optB88-vdW on rev-vdW-DF2 geometries predicts that an ordered monolayer of the carboxylic acid C13H26O2 (R-COOH → RCOO* + H*, R = dodecyl, H* on a surface anion) on clean rutile TiO2(110) (grafting density 3.49 molecules/nm², 2 per simulation cell) (remark: this kind of calculation missed its lab check; sensitive to the slab's thickness; such changes were mostly too negative) has a change in work function on coating (the step in the vacuum level, with no band bending) of -1.28 eV.